1. a-HfO₂ slab with 6.7 surface OH per nm², reaction O-[C5H10F3Si]* + Hf(NMe2)4 → O-Hf(NMe2)3* + [C5H10F3Si]NMe2 (Hf(NMe2)4 = tetrakis(dimethylamido)hafnium) at a full inhibitor layer of (dimethylamino)dimethyl(3,3,3-trifluoropropyl)silane (bound by SiMe2(C2H4CF3)(NMe2) + H* → SiC5H10F3* + C2H7N; 1.7 per nm²), surface cell area 1.19 nm²: ωB97M-V//r2SCAN+rVV10 (remark: not checked against measurements; an unconfirmed saddle; one patch of a glass that a learned potential made; other bonds change too) energy of the transition state with respect to the separated reactants 0.38 eV, activation energy Ea referenced to the adsorbed state 1.28 eV